Computed values

Within r2SCAN meta-GGA, CaNH in R3m is found to have a hydrostatic piezoelectric coefficient dh of 8.3 pC/N, a minimum principal piezoelectric strain coefficient for a field along the polar axis of 0.7 pC/N, a maximum shear-mode piezoelectric charge coefficient of 36.5 pC/N and a largest squared coupling factor of the thickness-shear mode of 18.3 %.
LiAlCl4 in I-4 was studied in r2SCAN+rVV10, where its hydrostatic piezoelectric coefficient dh equals 0.0 pC/N, its maximum shear-mode piezoelectric charge coefficient equals 28.4 pC/N and its largest squared coupling factor of the thickness-shear mode equals 5.4 %.
Within r2SCAN meta-GGA, CaGaAlS4 in I-4 is found to have a hydrostatic piezoelectric coefficient dh of 0.0 pC/N, a maximum shear-mode piezoelectric charge coefficient of 82.3 pC/N and a largest squared coupling factor of the thickness-shear mode of 23.7 %.
Within r2SCAN meta-GGA, K3VO4 in I-42m is found to have a hydrostatic piezoelectric coefficient dh of 0.0 pC/N, a maximum shear-mode piezoelectric charge coefficient of 60.5 pC/N and a largest squared coupling factor of the thickness-shear mode of 28.0 %.
InPS4 in I-4 was studied in r2SCAN+rVV10, where its hydrostatic piezoelectric coefficient dh equals 0.0 pC/N, its maximum shear-mode piezoelectric charge coefficient equals 21.5 pC/N and its largest squared coupling factor of the thickness-shear mode equals 2.7 %.
hexagonal K2SiF6 was studied in r2SCAN meta-GGA, where its hydrostatic piezoelectric coefficient dh equals 1.8 pC/N, its minimum principal piezoelectric strain coefficient for a field along the polar axis equals -0.7 pC/N, its maximum shear-mode piezoelectric charge coefficient equals 1.6 pC/N and its largest squared coupling factor of the thickness-shear mode equals 0.1 %.
Within r2SCAN+rVV10, Li2HgCl4 in I-42m is found to have a hydrostatic piezoelectric coefficient dh of 0.0 pC/N, a maximum shear-mode piezoelectric charge coefficient of 59.4 pC/N and a largest squared coupling factor of the thickness-shear mode of 25.4 %.
Within r2SCAN meta-GGA, La3O2NSe in R3m is found to have a hydrostatic piezoelectric coefficient dh of 1.8 pC/N, a minimum principal piezoelectric strain coefficient for a field along the polar axis of -1.5 pC/N, a maximum shear-mode piezoelectric charge coefficient of 28.0 pC/N and a largest squared coupling factor of the thickness-shear mode of 7.1 %.
Li2CaSiO4 in Pmn21 was studied in r2SCAN meta-GGA, where its hydrostatic piezoelectric coefficient dh equals 0.2 pC/N, its minimum principal piezoelectric strain coefficient for a field along the polar axis equals -5.4 pC/N, its maximum shear-mode piezoelectric charge coefficient equals 43.4 pC/N and its largest squared coupling factor of the thickness-shear mode equals 22.9 %.
CaMg2TeO6 in R3 was studied in r2SCAN meta-GGA, where its hydrostatic piezoelectric coefficient dh equals 5.8 pC/N, its minimum principal piezoelectric strain coefficient for a field along the polar axis equals -1.1 pC/N, its maximum shear-mode piezoelectric charge coefficient equals 8.1 pC/N and its largest squared coupling factor of the thickness-shear mode equals 5.2 %.
BaH2TeO2F4 in Pmn2_1 was studied in r2SCAN meta-GGA, where its hydrostatic piezoelectric coefficient dh equals 2.6 pC/N, its minimum principal piezoelectric strain coefficient for a field along the polar axis equals -3.6 pC/N, its maximum shear-mode piezoelectric charge coefficient equals 25.3 pC/N and its largest squared coupling factor of the thickness-shear mode equals 4.2 %.
KI2O5F in Pc was studied in r2SCAN+rVV10, where its hydrostatic piezoelectric coefficient dh equals 16.2 pC/N, its maximum shear-mode piezoelectric charge coefficient equals 52.4 pC/N and its largest squared coupling factor of the thickness-shear mode equals 19.9 %.